First-principles data

Compound & Case & Theory & Remark & Result \\
\hline
polar orthorhombic (Pca21) ZrO2 with Ge on 6.25% of the cation sites and uncompensated vacancies on 3.12% of the O sites & stress-free, one quasi-random Zr30Ge2O62 cell & r²SCAN & not checked against measurements & tr(ε^S)/3 (static, relative) 26.1; mean electronic dielectric constant 5.06; clamped static relative permittivity along a (long axis) 23.4; low-frequency dielectric constant along [010], clamped cell 26.7; static dielectric constant along the polar c axis at fixed strain 28.3 \\
Sr-substituted polar orthorhombic HfO₂ with Sr on 6.25% of cation sites and 3.12% of the O sites vacant to compensate it & (111) film at 0% biaxial strain, one quasi-random Hf30Sr2O62 cell & r²SCAN+rVV10 & not checked against measurements & tr(ε^S)/3 (static, relative) 21.2; through-thickness static dielectric constant at fixed strain 22.0; mean electronic dielectric constant 4.62; clamped static relative permittivity along a (long axis) 19.5; low-frequency dielectric constant along [010], clamped cell 21.6; static dielectric constant along the polar c axis at fixed strain 22.5 \\
tetragonal polymorph of Hf₀.₅Zr₀.₅O₂ (P42/nmc) with 6.25% of its cation sites taken by Ga and 6.25% by Ta & stress-free, one quasi-random Hf14Zr14Ga2Ta2O64 cell & HSE & the same calculation in r2SCAN+rVV10 missed its lab check; the tetragonal cell is distorted, and is tetragonal only on average; the cell is held, and may deform if free; functionals disagree widely & tr(ε^S)/3 (static, relative) 24.1; minimum principal static dielectric constant (clamped, constant strain) 16.5; middle eigenvalue of the static dielectric tensor at fixed strain 27.1; largest principal static dielectric constant at fixed strain 28.6 \\
dual cation-doped m-ZrO₂ (P21/c) with La on 3.12% and Al on 3.12% of cation sites and charge-compensating vacancies on 1.56% of O sites & stress-free, one quasi-random Zr30LaAlO63 cell & HSE & - & tr(ε^S)/3 (static, relative) 20.1; minimum principal static dielectric constant (clamped, constant strain) 17.3; middle eigenvalue of the static dielectric tensor at fixed strain 21.0; largest principal static dielectric constant at fixed strain 21.9 \\
Y-substituted polar orthorhombic Hf₀.₅Zr₀.₅O₂ with Y on 6.25% of cation sites and 1.56% of the O sites vacant to compensate it & (001) film at +3% biaxial strain, one quasi-random Hf15Zr15Y2O63 cell & DFT-LDA & not checked against measurements & tr(ε^S)/3 (static, relative) 26.1; through-thickness static dielectric constant at fixed strain 26.6; mean electronic dielectric constant 5.24; clamped static relative permittivity along a (long axis) 22.0; low-frequency dielectric constant along [010], clamped cell 29.8; static dielectric constant along the polar c axis at fixed strain 26.6 \\
ZrO₂ in the tetragonal P42/nmc phase with 3.12% silicon substitution on the cation sublattice & stress-free, one quasi-random Zr31SiO64 cell & GGA-PBEsol & the same calculation in r2SCAN+rVV10 missed its lab check & tr(ε^S)/3 (static, relative) 43.6; minimum principal static dielectric constant (clamped, constant strain) 21.7; middle eigenvalue of the static dielectric tensor at fixed strain 54.1; largest principal static dielectric constant at fixed strain 54.9 \\
TiO₂:Ga (rutile, 2 Ga_Ti + 1 V_O in 8 f.u.) & lowest arrangement found, (101) film clamped to the lattice of IrO2, space group P1, the ideal rutile cell's axes, single domain at 0 K and fixed strain & GGA-PBEsol & the same calculation in r2SCAN+rVV10 missed its lab check; for one orientation of the dopants; undoped rutile TiO2 comes out much too soft & directionally averaged static relative permittivity ε_r 83.2; static dielectric constant perpendicular to the film 84.7; zero-frequency relative permittivity along a 114; zero-frequency dielectric constant for E ∥ b 78.5; static permittivity parallel to the c axis 57.5 \\
tetragonal (P42/nmc) Hf0.5Zr0.5O2 with Gd on 6.25% of the cation sites and compensating vacancies on 1.56% of the O sites & clamped to the polar phase's (111) plane at +2% biaxial strain, in its own lowest orientation, one quasi-random Hf15Zr15Gd2O63 cell & r²SCAN & the same calculation in r2SCAN+rVV10 missed its lab check; the tetragonal cell is distorted, and is tetragonal only on average & tr(ε^S)/3 (static, relative) 33.9; clamped out-of-plane static dielectric constant, with the fourfold axis tilted about 55° from the normal 33.7; minimum principal static dielectric constant (clamped, constant strain) 19.7; middle eigenvalue of the static dielectric tensor at fixed strain 35.7; largest principal static dielectric constant at fixed strain 46.3 \\
perovskite SrTiO₃ with 2 Ta substituting for Ti and 1 Sr vacancy per 8 formula units & lowest arrangement found, stress-free, space group P2, pseudocubic axes a ≤ b ≤ c, single domain at 0 K and fixed strain & DFT-LDA & the same calculation in r2SCAN+rVV10 missed its lab check; the cell is polar, so this may be a frozen ferroelectric's response; omits the quantum motion that keeps real SrTiO3 non-polar & directionally averaged static relative permittivity ε_r 134; zero-frequency relative permittivity along a 163; zero-frequency dielectric constant for E ∥ b 182; static permittivity parallel to the c axis 57.8 \\
rutile TiO₂ with 1 Gd_Ti and 1 H_i per 8-f.u. cell & lowest arrangement found, stress-free, space group P1, the ideal rutile cell's axes a ≤ b, single domain at 0 K and fixed strain & r²SCAN+rVV10 with PBEsol's Born charges and ε∞ & this method missed its lab check; the cell is polar, so this may be a frozen ferroelectric's response; undoped rutile TiO2 comes out much too soft & directionally averaged static relative permittivity ε_r 60.2; zero-frequency relative permittivity along a 53.7; zero-frequency dielectric constant for E ∥ b 59.8; static permittivity parallel to the c axis 66.9 \\
polar orthorhombic (Pca21) Hf0.5Zr0.5O2 with Sc on 6.25% of the cation sites and compensating vacancies on 1.56% of the O sites & stress-free, one quasi-random Hf15Zr15Sc2O63 cell & r²SCAN+rVV10 & - & tr(ε^S)/3 (static, relative) 22.7; clamped static relative permittivity along a (long axis) 19.8; low-frequency dielectric constant along [010], clamped cell 23.9; static dielectric constant along the polar c axis at fixed strain 24.3 \\
orthorhombic Pca2_1 HfO₂ with Y and Sc on 3.12% and 3.12% of the cation sites and compensating V_O on 1.56% of the O sites & stress-free, one quasi-random Hf30YScO63 cell & HSE & - & tr(ε^S)/3 (static, relative) 20.6; clamped static relative permittivity along a (long axis) 18.2; low-frequency dielectric constant along [010], clamped cell 21.9; static dielectric constant along the polar c axis at fixed strain 21.7 \\
HfO₂ (polar orthorhombic, No. 29) doped with Y on 6.25% of cation sites and F on 3.12% of anion sites & stress-free, one quasi-random Hf30Y2O62F2 cell & r²SCAN+rVV10 & - & tr(ε^S)/3 (static, relative) 20.6; clamped static relative permittivity along a (long axis) 18.4; low-frequency dielectric constant along [010], clamped cell 22.0; static dielectric constant along the polar c axis at fixed strain 21.4 \\
rutile TiO₂ codoped with 2 Ta_Ti and 2 N_O per 8 f.u. & lowest arrangement found, stress-free, space group P1, the ideal rutile cell's axes a ≤ b, single domain at 0 K and fixed strain & r²SCAN+rVV10 with PBEsol's Born charges and ε∞ & this method missed its lab check; the cell is polar, so this may be a frozen ferroelectric's response; undoped rutile TiO2 comes out much too soft & directionally averaged static relative permittivity ε_r 148; zero-frequency relative permittivity along a 147; zero-frequency dielectric constant for E ∥ b 154; static permittivity parallel to the c axis 143 \\
P42/nmc-phase Hf₀.₅Zr₀.₅O₂ with 6.25% O-site vacancies left uncompensated & stress-free, one quasi-random Hf16Zr16O60 cell & r²SCAN & the same calculation in r2SCAN+rVV10 missed its lab check & tr(ε^S)/3 (static, relative) 72.6; minimum principal static dielectric constant (clamped, constant strain) 19.3; middle eigenvalue of the static dielectric tensor at fixed strain 78.0; largest principal static dielectric constant at fixed strain 120.6 \\
HfO₂ (polar orthorhombic, No. 29) doped with Sc on 3.12% of cation sites and H on 1.56% of anion sites & stress-free, one quasi-random Hf31ScO63H cell & HSE & - & tr(ε^S)/3 (static, relative) 20.6; clamped static relative permittivity along a (long axis) 18.2; low-frequency dielectric constant along [010], clamped cell 22.1; static dielectric constant along the polar c axis at fixed strain 21.4 \\